According to r2SCAN+U, RbKMn2Ga4(PO4)6·4H2O (C2, No. 5) (remark: the magnetic order is undecided) has a magnetic moment per atom of 0.20 μB/atom.

According to r2SCAN, L21 LaCu2In has a magnetic moment per atom of 0.00 μB/atom.

According to r2SCAN+U, Zn3Ni2Mn4O12 (C2/c, No. 15) has a magnetic moment per atom of 0.48 μB/atom.

According to r2SCAN, HfW2N (P4/nmm) has a magnetic moment per atom of 0.00 μB/atom.

At the r2SCAN level, Ca7Sn16IrO32 (P1, No. 1) (remark: the magnetic order is undecided) shows a magnetic moment per atom of 0.02 μB/atom.

According to r2SCAN+rVV10, NaNbO2F2 (P21/c) has a magnetic moment per atom of 0.00 μB/atom.

At the r2SCANh level, hexagonal La2O3 (P-3m1, No. 164) shows a magnetic moment per atom of 0.00 μB/atom.

At the r2SCAN level, BaCaV4N8 (P-31m, No. 162) shows a magnetic moment per atom of 0.00 μB/atom.

According to r2SCAN, Ba3As2O6 (R-3m) has a magnetic moment per atom of 0.00 μB/atom.

At the r2SCAN level, Na2Pt3Sb (R-3m) shows a magnetic moment per atom of 0.00 μB/atom.

According to r2SCAN, ScHf2N3 (Immm, No. 71) has a magnetic moment per atom of 0.00 μB/atom.

According to r2SCAN, LiInS2 (Pna21) has a magnetic moment per atom of 0.00 μB/atom.

At the r2SCAN level, NbAs (I4_1md, No. 109) shows a magnetic moment per atom of 0.00 μB/atom.

At the r2SCAN+rVV10 level, Ho5InTe4 (I4/m) (remark: 4f moments left out) shows a magnetic moment per atom of 0.00 μB/atom.

According to r2SCAN+rVV10, GeW17Se36 (P-6m2, No. 187) (remark: the magnetic order is undecided) has a magnetic moment per atom of 0.04 μB/atom.

According to B3LYP, Pb7CuZr8O24 (P1) (remark: the magnetic order is undecided) has a magnetic moment per atom of 0.03 μB/atom.